We ran rev-vdW-DF2 on an adsorbed layer of SiH on Si-terminated TaSi₂(101̄2) (1.53 nm² cell) (remark: not checked against measurements) and found that its integral formation energy per adsorbate at 0.7 nm⁻², SiH₄(g)/H₂(g) references is -0.72 eV, its integral formation energy per adsorbate at 2.0 nm⁻², SiH₄(g)/H₂(g) references is -0.80 eV, its integral formation energy per adsorbate at 3.9 nm⁻², SiH₄(g)/H₂(g) references is -0.78 eV, its integral formation energy per adsorbate at 5.9 nm⁻², SiH₄(g)/H₂(g) references is -0.66 eV and its integral formation energy per adsorbate at 9.8 nm⁻², SiH₄(g)/H₂(g) references is -0.44 eV.

We ran rev-vdW-DF2 on an adlayer of CH2CHCH2 on Mo(321) (1.11 nm² cell) and found that its integral formation energy per adsorbate at 0.9 nm⁻², CH₄(g)/H₂(g) references is 1.03 eV, its integral formation energy per adsorbate at 1.8 nm⁻², CH₄(g)/H₂(g) references is 1.04 eV, its integral formation energy per adsorbate at 2.7 nm⁻², CH₄(g)/H₂(g) references is 1.12 eV, its integral formation energy per adsorbate at 3.6 nm⁻², CH₄(g)/H₂(g) references is 1.23 eV, its integral formation energy per adsorbate at 4.5 nm⁻², CH₄(g)/H₂(g) references is 1.68 eV and its integral formation energy per adsorbate at 5.4 nm⁻², CH₄(g)/H₂(g) references is 2.01 eV.